Calculated properties

With r²SCAN, we obtain for strontium incorporated on the hafnium sublattice paired with nitrogen incorporated on the oxygen sublattice (Sr_Hf–N_O) in orthorhombic HfO2 in Pca2_1 (charge +2, at a 3-fold site of O, C1 symmetry, local vibrational mode: the highest of 2) a fraction of the mode's kinetic energy localized on the defect's N atom of 0.57, a fraction of the mode's kinetic energy on one O atom 1.35 Å from the defect N atom of 0.29 and a fraction of the mode's kinetic energy on one O atom 1.37 Å from the defect N atom of 0.13.
With HISS, we obtain for a vacant Ge site near the interface between a SiO2 layer and the underlying Si0.75Ge0.25(001) held at the in-plane lattice constant of Si (4.7 Å from interface 2 into the Si0.75Ge0.25, site bonded to 1 Ge plus 3 Si, EF at Si0.75Ge0.25 valence-band top, chemical potential from Ge) (remark: one site in one model; not checked against measurements) a formation energy, charge state +2 of 4.41 eV, a formation energy, charge state +1 of 4.09 eV and a formation energy, charge state -2 of 5.83 eV.
With r2SCAN+rVV10, we obtain for wurtzite AlN with Y on 16.7% of the cation sites, with the dopants filling whole columns along c (stress-free, Al40Y8N48 cell, uniform polarization reversal through the layered hexagonal structure) a spontaneous polarization Ps (half the switched charge along c) of 118.6 μC cm⁻², a mean anion displacement relative to the cations of 1.133 Å and an average effective charge carried by an anion during switching of -2.98 e.
Calculations on an In atom (with a share of the trapped electrons; neighbours O at 2.09, 2.11 and 2.25 Å; nearest metal Zn at 2.56 Å; 2.18 Å from the defect) at an O vacancy holding one H (charge -1; as H on metal; the missing O was bonded to 2 In, 1 Ga and 1 Zn; nearest metals Ga at 2.1 Å, In at 2.2 Å, Zn at 2.2 Å, In at 2.4 Å and Zn at 3.2 Å) in amorphous 1:3:2 indium-gallium-zinc oxide with r2SCAN ΔSCF (remark: not checked against measurements; a learned potential made the glass; it may ionize in a larger cell; metals trap two of the electrons, and in HSE06 such forms are almost never as stable as charge +1; without the cell's charged background, about 0.2 eV higher per unit of positive charge) yield an In 3d chemical shift in binding energy, referenced to the average of all In sites in the defect-free film of -0.89 eV.
With PBEsol ΔSCF on r2SCAN+rVV10 geometries, we obtain for an N atom (bonded to 2 C and Zr) of intact adsorbed ZrCp(NMe2)3 on bare α-Al2O3 (0001) substrate (adsorbed at a surface density of 0.73 × 10¹⁴ per cm²) (remark: not checked against measurements; partly dissociated, with a bond stretched by over 18%; at best metastable, as a reacted form is lower) a N 1s core-level binding-energy shift relative to N bonded to 2 C and Zr in gaseous ZrCp(NMe2)3, averaged over 3 such atoms of 0.08 eV.
Calculations on Y-doped tetragonal (P42/nmc) Hf0.75Zr0.25O2 with Y on 12.5% of cation sites and compensating vacancies on 3.12% of O sites (zero pressure, one Hf21Zr7Y4O62 SQS) with HSE (remark: not checked against measurements) yield a calculated energy gap (counting any defect levels) of 5.9 eV.
With r2SCAN+rVV10//rev-vdW-DF2, we obtain for HI(ads) → H(ads) + I(ads) over Mo(110) at 12.5 nm⁻² CO precoverage (periodic surface cell of 1.12 square nanometres) (remark: the same calculation in rev-vdW-DF2 missed its lab check on clean surfaces' barriers; the clean surface was searched harder than the layer; the saddle is mainly another motion than the bond's breaking; it binds differently on the clean surface; the clean surface's value is doubtful) a ΔETS relative to the clean surface (gas-phase reference for both) of 1.22 eV.
Calculations on the Mg-decorated Σ5 (310)[001] symmetric tilt grain boundary in bcc W (W-site substitution, solute areal density 1.26 nm⁻²) with PBEsol with spin–orbit coupling + Landauer transport (remark: the same calculation in r2SCAN missed its lab check on pure metals' clean boundaries; may not be converged) yield a segregation-induced change in GB specific resistance of 0.25 fΩ m², a specific resistance (resistance × area) of 1.49 fΩ m², an average probability of electron reflection of 54.6 % and a Landauer conductance per unit cross-sectional area of 0.3658 ×10¹⁵ S/m².
With PBEsol ΔSCF on HSE06 geometries, we obtain for a Hf atom (bonded to 1 H at 1.90 Å and 6 O at 1.98 to 2.50 Å; bonded to the added H; 3.5 Å into the amorphous HfO2 from the interface) at interstitial H (charge -1; 2.9 Å into the amorphous HfO2 from the interface) in a stack of amorphous HfO2 on amorphous SiO2 (remark: atoms' shifts narrowly missed their lab check; one small model of the interface; includes a wider rearrangement of the stack; the frozen core made Hf's shifts 21% too large in test molecules) a Hf 4f BE shift (reference: mean peak position inside the amorphous HfO2, defect absent) of -0.42 eV, a Hf 4f initial-state shift with respect to the average binding energy in the interior of the amorphous HfO2 without the defect of -0.34 eV and a core-hole relaxation contribution to the Hf 4f chemical shift vs. the defect-free a-HfO2 interior average of -0.08 eV.
Calculations on an extra Ni atom in silicon-rich hydrogenated amorphous silicon nitride (SiN:H) with 13% H (mean over cells' lowest sites) with PBEsol on r2SCAN geometries (remark: not checked against measurements; the glass is a bond-switching model) yield a transition level ε(0/+1) measured from the VBM of 0.24 eV.
Calculations on dissolved In in Nb4N3 in I4/mmm (rich limits set by the pure elements or spontaneous vacancies, ignoring other compounds) with RPBE on r2SCAN geometries (remark: the same calculation in r2SCAN missed its lab check; this route is in doubt) yield an activation energy for Nb-vacancy-mediated diffusion at equilibrium under Nb-rich conditions, referenced to the most stable site of 4.44 eV and an equilibrium activation energy for diffusion by the Nb vacancy mechanism, relative to its most stable site (N-rich limit) of 3.07 eV.
Calculations on a Ga atom (bonded to 4 O and 1 H; to 4 O without the defect; 1.70 Å from the defect) at an O vacancy holding one H (charge +1; as H on metal; the missing O was bonded to 3 Ga; nearest metals Ga at 1.7 Å, Ga at 2.1 Å, Ga at 2.3 Å, Ga at 3.3 Å and Ga at 3.3 Å) in amorphous Ga2O3 with LAK on r2SCAN geometries (remark: such values missed their lab check; a learned potential made the glass) yield a ⁷¹Ga C_Q of 15.4 MHz.